First-principles data

Crystal	Space group	Functional	PBEsol band gap excluding f states (at the Hubbard-I valence) [eV]
GdY2Zn3	P4/mmm	GGA-PBEsol	0.0
Sr3EuRhO6	R-3c	GGA-PBEsol	2.0